Computed values

Q: What does RPBE give for the (11-1) surface of La2Rh2Ga (space group C2/c) (remark: on (11−1), nearest to La and Rh)?
A: The barrier to splitting gaseous N2 in RPBE is 0.26 eV, the barrier to splitting adsorbed N2 in RPBE is 0.99 eV and the transition-state energy for splitting N2 in RPBE is 0.26 eV.

Q: What does RPBE give for the (0001) surface of Ru5Ir3B4 (space group P-6m2) (remark: on the first side of (0001), nearest to Ir)?
A: The barrier to splitting gaseous N2 in RPBE is 2.31 eV, the barrier to splitting adsorbed N2 in RPBE is 2.65 eV, the transition-state energy for splitting N2 in RPBE is 2.31 eV and the energy of N2's fragments side by side in RPBE is 0.43 eV.

Task: estimate the RPBE result for the (111) surface of CaDyNi4 (space group F-43m).
Answer: barrier to splitting gaseous N2 in RPBE 0.80 eV, barrier to splitting adsorbed N2 in RPBE 1.73 eV, transition-state energy for splitting N2 in RPBE 0.80 eV, adsorption energy of whole N2 in RPBE -0.93 eV and energy of N2's fragments side by side in RPBE 0.68 eV

Q: What does RPBE give for the (101) surface of LaZnGa (space group Pnma) (remark: on (101), nearest to Ga and Zn)?
A: The barrier to splitting gaseous N2 in RPBE is 0.91 eV, the barrier to splitting adsorbed N2 in RPBE is 1.15 eV and the transition-state energy for splitting N2 in RPBE is 0.91 eV.

Q: What does RPBE give for the (101) surface of HoOsSi (space group Pnma, no. 62) (remark: on (101), nearest to Os and Si)?
A: The barrier to splitting gaseous N2 in RPBE is 0.33 eV, the barrier to splitting adsorbed N2 in RPBE is 1.24 eV, the transition-state energy for splitting N2 in RPBE is 0.33 eV and the energy of N2's fragments side by side in RPBE is -1.19 eV.

Task: estimate the RPBE result for the (010) surface of Y$_{2}$Ru$_{2}$Rh$_{3}$B$_{4}$ (space group Fmmm, no. 69).
Answer: barrier to splitting gaseous N2 in RPBE 0.65 eV, barrier to splitting adsorbed N2 in RPBE 1.50 eV, transition-state energy for splitting N2 in RPBE 0.65 eV, adsorption energy of whole N2 in RPBE -0.85 eV and energy of N2's fragments side by side in RPBE -0.24 eV

Q: What does RPBE give for the (112) surface of LaGeSi (space group I41md) (remark: on the Si side of (112), nearest to Si)?
A: The barrier to splitting gaseous N2 in RPBE is 1.21 eV.

Task: estimate the RPBE result for the (112) surface of CeNiSi (space group I4$_{1}$md, no. 109) (remark: on the Ni side of (112), nearest to Ni and Si).
Answer: barrier to splitting gaseous N2 in RPBE 0.68 eV, transition-state energy for splitting N2 in RPBE 0.68 eV and energy of N2's fragments side by side in RPBE -1.65 eV

Q: What does RPBE give for the (112) surface of LaCuSi (space group I4$_{1}$md, no. 109) (remark: on the Cu side of (112), nearest to Cu and Si)?
A: The barrier to splitting gaseous N2 in RPBE is 0.82 eV.

Task: estimate the RPBE result for the (11$\bar{2}$1) surface of ZrTcP (space group P$\bar{6}$2m, no. 189) (remark: on the ZrP side of (11−21), nearest to Tc).
Answer: barrier to splitting gaseous N2 in RPBE 0.39 eV, barrier to splitting adsorbed N2 in RPBE 0.87 eV, transition-state energy for splitting N2 in RPBE 0.39 eV and energy of N2's fragments side by side in RPBE -1.22 eV

Task: estimate the RPBE result for the (103) surface of LaCu$_{2}$Si$_{2}$ (space group I4/mmm, no. 139) (remark: on (103), nearest to Si).
Answer: barrier to splitting gaseous N2 in RPBE 1.47 eV, barrier to splitting adsorbed N2 in RPBE 1.60 eV, transition-state energy for splitting N2 in RPBE 1.47 eV and energy of N2's fragments side by side in RPBE -0.15 eV

Q: What does RPBE give for the (110) surface of TbNiSi$_{2}$ (space group Cmcm, no. 63) (remark: on (110), nearest to Si)?
A: The barrier to splitting gaseous N2 in RPBE is 1.17 eV, the barrier to splitting adsorbed N2 in RPBE is 1.53 eV, the transition-state energy for splitting N2 in RPBE is 1.17 eV and the energy of N2's fragments side by side in RPBE is -0.42 eV.

Q: What does RPBE give for the (010) surface of LaNiGa$_{2}$ (space group Cmcm, no. 63) (remark: on (010), nearest to Ga)?
A: The barrier to splitting gaseous N2 in RPBE is 0.91 eV, the barrier to splitting adsorbed N2 in RPBE is 1.51 eV, the transition-state energy for splitting N2 in RPBE is 0.91 eV and the energy of N2's fragments side by side in RPBE is -0.90 eV.

Task: estimate the RPBE result for the (0001) surface of LiBa$_{2}$P (space group P6$_{3}$/mmc, no. 194).
Answer: barrier to splitting gaseous N2 in RPBE 1.13 eV, barrier to splitting adsorbed N2 in RPBE 1.84 eV, transition-state energy for splitting N2 in RPBE 1.13 eV, adsorption energy of whole N2 in RPBE -0.71 eV and energy of N2's fragments side by side in RPBE -0.73 eV

Task: estimate the RPBE result for the (100) surface of Y$_{2}$Ru$_{2}$Al (space group Immm, no. 71) (remark: on (100), nearest to Ru).
Answer: barrier to splitting gaseous N2 in RPBE 1.09 eV, barrier to splitting adsorbed N2 in RPBE 1.33 eV, transition-state energy for splitting N2 in RPBE 1.09 eV and energy of N2's fragments side by side in RPBE 0.41 eV

Q: What does RPBE give for the (11$\bar{1}$) surface of Gd$_{2}$Ru$_{2}$Al (space group C2/c, no. 15) (remark: on (11−1), nearest to Ru)?
A: The barrier to splitting gaseous N2 in RPBE is 0.27 eV, the barrier to splitting adsorbed N2 in RPBE is 1.33 eV, the transition-state energy for splitting N2 in RPBE is 0.27 eV and the energy of N2's fragments side by side in RPBE is -1.28 eV.

Q: What does RPBE give for the (100) surface of NdCoC$_{2}$ (space group Amm2, no. 38)?
A: The barrier to splitting gaseous N2 in RPBE is 2.40 eV, the barrier to splitting adsorbed N2 in RPBE is 2.91 eV, the transition-state energy for splitting N2 in RPBE is 2.40 eV, the adsorption energy of whole N2 in RPBE is -0.50 eV and the energy of N2's fragments side by side in RPBE is 2.14 eV.

Q: What does RPBE give for the (10$\bar{1}$1) surface of DyMgCoNi$_{3}$ (space group R3m, no. 160) (remark: on the first side of (10−11), nearest to Co and Ni)?
A: The barrier to splitting gaseous N2 in RPBE is 0.75 eV, the barrier to splitting adsorbed N2 in RPBE is 1.55 eV and the transition-state energy for splitting N2 in RPBE is 0.75 eV.

Q: What does RPBE give for the (11-21) surface of LaNiIn (space group P-62m) (remark: on the LaNi side of (11−21), nearest to Ni)?
A: The barrier to splitting gaseous N2 in RPBE is 0.71 eV, the barrier to splitting adsorbed N2 in RPBE is 1.15 eV, the transition-state energy for splitting N2 in RPBE is 0.71 eV and the energy of N2's fragments side by side in RPBE is -0.50 eV.

Task: estimate the RPBE result for the (11$\bar{2}$1) surface of YNiIn (space group P$\bar{6}$2m, no. 189) (remark: on the YNi side of (11−21), nearest to Ni and Y).
Answer: barrier to splitting gaseous N2 in RPBE 0.50 eV

Q: What does RPBE give for the (112) surface of LaIrSi (space group I4$_{1}$md, no. 109)?
A: The barrier to splitting gaseous N2 in RPBE is 1.19 eV, the transition-state energy for splitting N2 in RPBE is 1.19 eV and the energy of N2's fragments side by side in RPBE is 0.55 eV.

Task: estimate the RPBE result for the (130) surface of V$_{3}$SiN (space group Cmcm, no. 63) (remark: on (130), nearest to Si and V).
Answer: barrier to splitting gaseous N2 in RPBE 0.60 eV, barrier to splitting adsorbed N2 in RPBE 0.86 eV, transition-state energy for splitting N2 in RPBE 0.60 eV and energy of N2's fragments side by side in RPBE -1.22 eV

Q: What does RPBE give for the (101) surface of ThOsSi (space group Pnma) (remark: on (101), nearest to Si)?
A: The barrier to splitting gaseous N2 in RPBE is 0.53 eV.

Q: What does RPBE give for the (111) surface of LuRu$_{2}$ (space group Fd$\bar{3}$m, no. 227) (remark: on (111), nearest to Ru)?
A: The barrier to splitting gaseous N2 in RPBE is 0.31 eV, the barrier to splitting adsorbed N2 in RPBE is 1.28 eV, the transition-state energy for splitting N2 in RPBE is 0.31 eV and the energy of N2's fragments side by side in RPBE is -0.35 eV.

Task: estimate the RPBE result for the (001) surface of NdRuSi (space group P4/nmm, no. 129) (remark: on (001), nearest to Si).
Answer: barrier to splitting gaseous N2 in RPBE 0.95 eV, energy of N2's fragments side by side in RPBE -1.63 eV and transition-state energy for splitting N2 in RPBE 0.95 eV

Q: What does RPBE give for the (0001) surface of Ca3Ni7B2 (space group R-3m)?
A: The barrier to splitting gaseous N2 in RPBE is 0.67 eV, the barrier to splitting adsorbed N2 in RPBE is 1.86 eV, the transition-state energy for splitting N2 in RPBE is 0.67 eV, the adsorption energy of whole N2 in RPBE is -1.19 eV and the energy of N2's fragments side by side in RPBE is 0.46 eV.

Q: What does RPBE give for the (001) surface of ThRu$_{2}$SiP (space group P4/mmm, no. 123) (remark: on the Th side of (001), nearest to P and Th)?
A: The barrier to splitting gaseous N2 in RPBE is 0.03 eV, the barrier to splitting adsorbed N2 in RPBE is 0.50 eV, the transition-state energy for splitting N2 in RPBE is 0.03 eV and the energy of N2's fragments side by side in RPBE is -1.55 eV.